DFT results

| Formula | Case | Theory | Remark | Isotropic hf interaction constant a of ⁶⁹Ga [MHz] | Dipolar hyperfine coupling T(⁶⁹Ga) (A∥ = A_iso + 2T) [MHz] |
|---|---|---|---|---|---|
| wurtzite GaN | defect pair of a B-on-Ga substitution and a P-on-N substitution, charge +1, spin 1/2, about Cs symmetry, nucleus: Ga with 4 N at 1.93 to 2.00 Å, 4.37 Å from the atom with the most spin, mean of 2 alike | DD-PBE0 on HSE06 geometries | this charge is never the stable one; the isotropic part lacks core polarization | -20.8 | 2.61 |